Calculations on Mg₄Sc₃Ag (P4/mmm) with r2SCAN+SOC yield a density of states within about 0.2 eV of the Fermi energy of 0.853 states/eV per atom.

Calculations on the (1 0 0) face of CrB-type YGe (Cmcm) (thickness t = 6.4 Å) with r²SCAN yield an E_vac − EF of 3.88 eV.